Computed values

- wurtzite GaN, pair made of a lithium atom occupying a gallium lattice site and a silicon atom occupying a gallium lattice site, charge +1, spin 1, about C1 symmetry, nucleus: N with 3 Ga at 1.90 to 1.92 Å and 1 Li at 1.93 Å, 3.37 Å from the atom with the most spin: HSE06 isotropic ¹⁴N hyperfine coupling a 3.48 MHz, axial ¹⁴N hyperfine coupling b (A∥ = a + 2b) 1.77 MHz, quadrupole coupling eQVzz/h of ¹⁴N -1.47 MHz, field-gradient asymmetry η 0.11, net spin on the atom (in its Voronoi cell) 0.078 electrons, net s spin on the atom (in its PAW sphere) 0.003 electrons
- wurtzite AlN (space group No. 186), iridium atom occupying an aluminum lattice site, charge +1, spin 1/2, about C1 symmetry, nucleus: N with 3 Al at 1.89 to 1.92 Å and 1 Ir at 1.98 Å, 1.98 Å from the atom with the most spin: DD-PBE0 on HSE06 geometries isotropic ¹⁴N hyperfine coupling a 1.41 MHz, axial ¹⁴N hyperfine coupling b (A∥ = a + 2b) 4.59 MHz, quadrupole coupling eQVzz/h of ¹⁴N 3.56 MHz, net spin on the atom (in its Voronoi cell) 0.078 electrons